According to r2SCAN, LuCu2 (Imma, No. 74) has an average Lu Bader charge of 1.57 e and an average Cu Bader charge of -0.79 e.
According to r2SCAN, Fr2AlTe3O12 (R-3m, No. 166) has an average Fr Bader charge of 0.92 e, an average Al Bader charge of 2.62 e, an average Te Bader charge of 3.49 e and an average O Bader charge of -1.25 e.
At the r2SCAN level, Ca3Ta2O8 (C2/c, No. 15) shows an average Ca Bader charge of 1.61 e, an average Ta Bader charge of 2.98 e and an average O Bader charge of -1.35 e.
According to r2SCAN, MnGa (I4/mmm, No. 139) has an average Mn Bader charge of 0.20 e and an average Ga Bader charge of -0.20 e.